{"compound": "Mn3SnGe2", "space_group": "P6/mmm", "method": "DFT-PBEsol", "N(E) within ~0.2 eV of E_F [states/eV per atom]": 0.490, "degree of spin polarisation around E_F [%]": -14.50, "G_VRH [GPa]": 88.51, "Young's modulus (Voigt–Reuss–Hill average) [GPa]": 220.1, "single-crystal elastic constant C11 [GPa]": 281.4, "single-crystal elastic constant C12 [GPa]": 93.57}
{"compound": "In4NP2Sb", "space_group": "No. 156", "method": "TM", "N(E) within ~0.2 eV of E_F [states/eV per atom]": 0.123}
{"compound": "tantalum zinc silicide (TaZnSi2)", "space_group": "No. 123", "method": "DFT (r2SCAN)", "N(E) within ~0.2 eV of E_F [states/eV per atom]": 0.591, "Drude plasma energy ħω_p averaged over directions [eV]": 7.289, "intraband plasma frequency ω_p (E ∥ ab) [eV]": 6.874, "c-axis Drude plasma frequency [eV]": 8.054, "(ρλ)_avg over directions [10⁻¹⁶ Ω m²]": 7.185, "basal-plane resistivity scaling figure of merit (ρ_0λ) [10⁻¹⁶ Ω m²]": 8.011}
{"compound": "Ba2SrRuO6", "space_group": "I4/m", "system": "-1.5% biaxial strain in the (001) plane", "method": "DFT (LDA)", "remark": "not the ground state", "N(E) within ~0.2 eV of E_F [states/eV per atom]": 0.568, "degree of spin polarisation around E_F [%]": 72.17, "maximum spin magnetic moment on a single atom [Bohr magnetons]": 1.122}
{"compound": "HfTa3Rh4", "space_group": "Cm", "system": "+1.6% biaxial strain in the (001) plane, other dimensions held", "method": "DFT-PBEsol", "N(E) within ~0.2 eV of E_F [states/eV per atom]": 0.820, "total energy per atom referenced to zero strain [meV per atom]": 12.87, "mean in-plane stress σ_∥ (positive = tensile) [GPa]": 7.726}
{"compound": "Mg2CuSn intermetallic", "space_group": "No. 123", "method": "DFT (r2SCAN)", "remark": "doubtful", "N(E) within ~0.2 eV of E_F [states/eV per atom]": 0.311, "mean Fermi speed [10⁵ m/s]": 10.61}
{"compound": "aluminum nickel phosphide (AlNiP)", "space_group": "No. 187", "system": "on the lattice of MgNiP", "method": "hybrid DFT (HSE06)", "N(E) within ~0.2 eV of E_F [states/eV per atom]": 0.328, "maximum spin magnetic moment on a single atom [Bohr magnetons]": 0.000}
{"compound": "Zn4OTe3", "space_group": "No. 215", "system": "-1.5% biaxial strain in the (001) plane", "method": "r²SCAN+SOC", "remark": "doubtful", "N(E) within ~0.2 eV of E_F [states/eV per atom]": 0.136}
{"compound": "YZn2GaAl intermetallic", "space_group": "No. 44", "method": "hybrid DFT (HSE06)", "N(E) within ~0.2 eV of E_F [states/eV per atom]": 0.171}
{"compound": "L11 PtPd", "method": "hybrid DFT (HSE06)", "N(E) within ~0.2 eV of E_F [states/eV per atom]": 1.044, "mean Fermi speed [10⁵ m/s]": 5.613}
{"compound": "beta-Sn", "space_group": "No. 141", "method": "DFT-PBEsol", "N(E) within ~0.2 eV of E_F [states/eV per atom]": 0.463, "mean Fermi speed [10⁵ m/s]": 12.85, "Drude plasma energy ħω_p averaged over directions [eV]": 9.112, "intraband plasma frequency ω_p (E ∥ ab) [eV]": 9.427, "c-axis Drude plasma frequency [eV]": 8.448, "(ρλ)_avg over directions [10⁻¹⁶ Ω m²]": 8.363}
{"compound": "NiPt5Fe2 intermetallic", "space_group": "No. 139", "system": "-1.2% biaxial strain in the (001) plane", "method": "r²SCAN+rVV10", "N(E) within ~0.2 eV of E_F [states/eV per atom]": 0.650, "degree of spin polarisation around E_F [%]": -38.22, "maximum spin magnetic moment on a single atom [Bohr magnetons]": 3.508, "total energy per atom referenced to zero strain [meV per atom]": 4.190, "mean in-plane stress σ_∥ (positive = tensile) [GPa]": -4.070}
{"compound": "rock-salt CdO", "system": "+2.4% biaxial strain in the (001) plane, other dimensions held", "method": "DFT (r2SCAN)", "N(E) within ~0.2 eV of E_F [states/eV per atom]": 0.062, "total energy per atom referenced to zero strain [meV per atom]": 14.18, "mean in-plane stress σ_∥ (positive = tensile) [GPa]": 6.755}
{"compound": "Ca2Cu3Sn", "space_group": "R-3m", "method": "vdW-DF3-opt1", "N(E) within ~0.2 eV of E_F [states/eV per atom]": 0.464}
{"compound": "Hf8Pd intermetallic", "space_group": "No. 139", "system": "at 3 GPa", "method": "DFT-PBEsol", "N(E) within ~0.2 eV of E_F [states/eV per atom]": 1.334}
{"compound": "SrCa2Al intermetallic", "space_group": "No. 123", "method": "HSE12s", "N(E) within ~0.2 eV of E_F [states/eV per atom]": 0.854, "mean Fermi speed [10⁵ m/s]": 4.313, "G_VRH [GPa]": 14.23, "Young's modulus (Voigt–Reuss–Hill average) [GPa]": 34.65, "single-crystal elastic constant C11 [GPa]": 40.67, "single-crystal elastic constant C12 [GPa]": 5.41}